Crystal & Space group & Functional & Remark & Result \\
\hline
Al₂Ti₄Po & P4/nmm, No. 129 & DFT-r2SCAN & - & V/N 18.4 Å³ per atom \\
ZrZnK₂Se₃S & Cm, No. 8 & QSGW with the vertex & - & QP energy gap at the vertex-corrected QSGW level 1.89 eV; minimum vertical gap Eg,dir at the vertex-corrected QSGW level 1.89 eV \\
LiMgMnIn13GaAs16 & P1 & r2SCAN+rVV10 & - & V/N 26.6 Å³ per atom \\
SnMg₆O₈ & P4₃32, No. 212 & DFT-HSE06 & - & V/N 10.2 Å³ per atom \\
AuBa₂As & Fm3̄m, No. 225 & DFT-r2SCAN & - & magnetization M 0.00 μB/atom \\
TaY₃N₄ (311̄) surface & C2/m, No. 12 & DFT-r2SCAN & on (31−1), N next to Y, H to N and Y & r2SCAN NH₃* dissociation barrier 0.53 eV; r2SCAN TS energy for NH₃ dissociation relative to the gas-phase molecule and clean surface -0.25 eV \\
Be₂Y₂SiO₇ & P2₁, No. 4 & DFT-HSE06 & - & theoretical direct band gap 6.27 eV \\
AgAu2V3O12 & C2/c & DFT-r2SCAN & - & incompressibility 22 GPa \\